tetragonal ordered Sc0.5In0.5N (No. 129) / SevenNet-0 (machine-learned potential) / isotropic shear modulus μ (Hill approximation): 91.49 GPa / Hill Young's modulus E_H: 234.8 GPa / elastic stiffness coefficient c11: 323.9 GPa / elastic stiffness coefficient c12: 101.0 GPa / elastic stiffness coefficient c13: 131.1 GPa / elastic stiffness coefficient c33: 253.7 GPa